r2SCAN+U+rVV10 predicts that cubic Cs2LiMoBr6 (cesium lithium molybdenum bromide) (Fm-3m, no. 225) has a largest spin moment within a sphere of 2.32 μB.

r2SCAN predicts that YRuH5 (Immm) has a volume of 8.6 Å³/atom.

r2SCAN+rVV10 predicts that cubic Sr-Pd-Bi compound SrPd4Bi12 (Im-3, no. 204) has a states at Fermi level with spin-orbit coupling of 0.42 per eV per atom.

r2SCAN+U shifted to the HSE06 gap gives monoclinic SrNiF5 (strontium nickel fluoride) (C2/c, no. 15) a refractive index at long wavelengths of 1.53, an electronic permittivity of 2.36, a refractive index at 589 nm of 1.56, a birefringence at long wavelengths of 0.099, a birefringence at 589 nm of 0.107 and a Abbe number of 30.

r2SCAN gives monoclinic Ba2Mg3Si4 (barium magnesium silicide) (C2/m, no. 12) a mean Bader basin volume (Ba) of 27.6 Å³, a mean Bader basin volume (Mg) of 7.7 Å³ and a mean Bader basin volume (Si) of 35.0 Å³.

r2SCAN gives Sr2MgRh4P3 (P-4m2) (remark: metallic, and in good metals electrons carry most of the heat) a bulk over shear modulus of 2.31, a longitudinal sound speed of 5.45 km/s, a transverse sound speed of 2.85 km/s, a mean sound speed of 3.19 km/s, a Debye temperature of 367 K and a minimum lattice thermal conductivity of 0.93 W/(m K).

r2SCAN gives tetragonal Sr-Au-Ga compound Sr2Au5Ga3 (P-4m2, no. 115) a formation energy of -0.57 eV/atom.

HSE06 gives Tutton salt K2Mg(SO4)2·6H2O a theoretical least direct gap of 7.13 eV and a theoretical band gap with spin-orbit coupling of 7.13 eV.

r2SCAN predicts that Y2Al3Ge2 (C2/m) has a states at the Fermi level per eV per atom of its element (Y 4d) of 0.47, a states at the Fermi level per eV per atom of its element (Al 3p) of 0.18, a states at the Fermi level per eV per atom of its element (Ge 4s) of 0.023 and a states at the Fermi level per eV per atom of its element (Ge 4p) of 0.16.

r2SCAN gives hexagonal CaRh4B (calcium rhodium boride) (P6/mmm, no. 191) an electrons per atom (filled shells, Rh 4d) of 8.3, a band centre from the Fermi level (filled shells, Rh 4d) of -2.57 eV, an electrons per atom (filled shells, B 2p) of 2.3 and a band centre from the Fermi level (filled shells, B 2p) of -4.55 eV.

r2SCAN+rVV10 gives monoclinic C5H9BCl3CuNO3 (Cc, no. 9) a mean Bader charge (N) of -1.36 e, a mean Bader charge (H) of 0.40 e, a mean Bader charge (Cu) of 1.08 e, a mean Bader charge (B) of 2.32 e, a mean Bader charge (C) of 0.08 e and a mean Bader charge (O) of -1.36 e.

r2SCAN predicts that rhombohedral Ba-Ni-Pd-Au compound Ba6NiPd2Au (R3, no. 146) has a nearest neighbours (Ba–Ni) of 3.10 Å, a nearest neighbours (Ba–Pd) of 3.19 Å and a nearest neighbours (Ba–Au) of 3.29 Å.

r2SCAN predicts that orthorhombic LaGdS3 (lanthanum gadolinium sulfide) (Pnma, no. 62) has a distance to the next valence band of its spin of 0.00 eV.

r2SCAN gives rhombohedral Ca2Pt6ZnB (calcium platinum zinc boride) (R-3m, no. 166) a mean Bader charge (Ca) of 1.45 e, a mean Bader charge (Pt) of -0.62 e, a mean Bader charge (Zn) of 0.41 e and a mean Bader charge (B) of 0.41 e.

r2SCAN+rVV10 gives orthorhombic La2GaP (lanthanum gallium phosphide) (Cmcm, no. 63) a plasma frequency of 2.25 eV, a rms Fermi velocity of 3.20 ×10⁵ m/s, a resistivity times mean free path of 33.2 ×10⁻¹⁶ Ω m², a lowest plasma frequency of 0.61 eV, a highest plasma frequency of 2.86 eV and a resistivity times mean free path along best axis of 22.2 ×10⁻¹⁶ Ω m².

r2SCAN predicts that La6Zn5Al (Cmmm) (remark: metallic, and in good metals electrons carry most of the heat) has a bulk over shear modulus of 1.86, a longitudinal sound speed of 3.67 km/s, a transverse sound speed of 2.05 km/s, a mean sound speed of 2.29 km/s, a Debye temperature of 228 K and a minimum lattice thermal conductivity of 0.48 W/(m K).